With PET-OMat-S (machine-learned potential), we obtain for ordered Sn0.5Ge2.5C in Cmm2, no. 35 a lowest Γ-point phonon frequency excluding acoustic modes (imaginary reported as negative) of 78.71 cm⁻¹.
Calculations on B20 CoSi in P2_13, no. 198 (+3% uniaxial strain along [111]) with r2SCAN yield a lowest Γ-point phonon frequency excluding acoustic modes (imaginary reported as negative) of 193.7 cm⁻¹.